Simulation summary

HSE06, as a correction to r2SCAN+rVV10 run on orthorhombic InLiSe2, (010)-oriented surface finished: ionisation energy (IE) of the most stable crystal face calculated with HSE06 = 6.63 eV, depth of the HSE06 conduction band minimum below the vacuum level = 3.98 eV
r2SCAN meta-GGA run on cubic ZnHg3S4 (P-43m) finished: electronic contribution to the dielectric constant from r2SCAN = 8.70
HSE06 hybrid DFT run on monoclinic Mo15WZr8O64 (Cm) finished: calculated band-gap energy = 4.50 eV
r2SCAN meta-GGA run on CsCl-type LaCd (Pm-3m), (321) surface finished: E_surf = 0.88 J/m^2